DFT results

crystal, symmetry, system, functional, result
CaAu₅, P6/mmm, -, r2SCAN meta-GGA, G 30 GPa; elastic modulus 83 GPa
Tl₂ZnTe₂, P4₂/mcm, -, r²SCAN+rVV10, average volume per atom 32.9 A^3/atom
Ir13Ga12Si16, Pm-3m, "neutral Ir vacancy, Ir-rich", r2SCAN meta-GGA, defect formation energy -0.33 eV
GeAsS₃Cl, P3̄, -, HSE06+D3, average volume per atom 24.5 A^3/atom